Within rev-vdW-DF2, SiH3(ads) on F-precovered Mo(321) with an F areal density of 10.8 × 10^14 cm⁻² (1.11 nm² cell) (remark: the layer rearranges into a higher form than its reference, and a lower one may exist) is found to have a d(Si_ads–Mo_surf), shortest of 2.59 Å, a d(H_ads–Mo_surf), shortest of 1.88 Å and a longest intra-adsorbate Si-H bond length of 1.65 Å.
Within rev-vdW-DF2, adsorbed SiBr on Si-terminated Mo3Si(110) carrying 11.8 pre-adsorbed O per nm² (1.35 nm² cell) (remark: the surface itself rearranges; the layer has a lower arrangement that the search missed) is found to have a d(Si_ads–Mo_surf), shortest of 2.46 Å, a shortest bond from adsorbate Si to surface Si of 2.48 Å and a d_Si–Br of the adsorbed species of 2.21 Å.